| Formula | System | Method | QTAIM atomic charge of Re in the ground state [e] |
|---|---|---|---|
| 2H-MoS₂ | chlorine on the sulfur site complexed with rhenium on the molybdenum site (ClS–ReMo), 2H polytype, at the measured lattice, charge 0, atom: Re with 5 S at 2.31 to 2.38 Å, part of the defect | r2SCAN meta-GGA | 0.85 |